Simulation summary

Ba$_{3}$YNb$_{2}$O$_{9}$ (P-3m1), V$_{Nb}^{×}$, calculated in a cell of 30 atoms; SOGGA; density of states within about 0.4 eV of the Fermi level 0.728 states/eV per atom